First-principles data

Hf<sub>2</sub>N<sub>2</sub>S in Immm, No. 71 by r2SCAN -> volume 16.6 Å3/atom
Ba16GaAl31O64 in P1 by r2SCAN -> volume 14.9 Å3/atom